Computed values

We ran r2SCAN on PdPtTl2 [Cmcm] and found that its net magnetic moment μ is 0.00 μB per atom.
When AlNiSc [Imma] is calculated with r2SCAN, the net magnetic moment μ is 0.00 μB per atom.
When AlPtO2 [R-3m] is calculated with LDA, the net magnetic moment μ is 0.00 μB per atom.
When TlMoYB3 [P-3m1] is calculated with r2SCAN, the net magnetic moment μ is 0.00 μB per atom.
We ran r2SCAN on Ba3SnGe3Se [Pnma] and found that its net magnetic moment μ is 0.00 μB per atom.
We ran vdW-DF-cx on Bi3SbTeSe3S4 [Cm] and found that its net magnetic moment μ is 0.00 μB per atom.
When K3ZnW2O9 [P21/c] is calculated with r²SCAN+U, the net magnetic moment μ is 0.00 μB per atom.
We ran r2SCAN on Zn2Hf3C2 [R-3m] and found that its net magnetic moment μ is 0.00 μB per atom.